First-principles data

## Sc4TiN5 [I4/mmm], (110) surface, 6.6 Å film
optB88-vdW results
remark: doubtful: it includes the strain energy of another functional's geometry
surface energy: 1.50 J m⁻²

## MgPb2Sn2Se5 [Imm2], (010) surface, 12.0 Å film
LAK results
remark: doubtful: it includes the strain energy of another functional's geometry
surface energy: 0.04 J m⁻²

## BaIrP(001) surface [Cmce], film thickness 7.7 Å
r²SCAN results
surface energy: 1.34 J m⁻²

## AuAg4Sn [Amm2], (010) surface, 9.2 Å film
MACE-MPA-0 (machine-learned potential) results
surface energy: 0.64 J m⁻²

## Hf2Zr2NbN5(110) surface [I4mm], film thickness 4.5 Å
MACE-MPA-0 (machine-learned potential) results
surface energy: 1.32 J m⁻²

## Zr5Ti4Ir4 [I4/m], (110) surface, 7.5 Å film
r²SCAN+SOC results
remark: doubtful: it includes the strain energy of another functional's geometry
surface energy: 2.24 J m⁻²

## Mo2C(010) surface [Pnnm], film thickness 5.2 Å
HISS+SOC results
remark: doubtful: it includes the strain energy of another functional's geometry
surface energy: 3.41 J m⁻²

## Pb3O4 [Pbam], (100) surface, 6.8 Å film
LDA results
remark: doubtful: it includes the strain energy of another functional's geometry
surface energy: 0.37 J m⁻²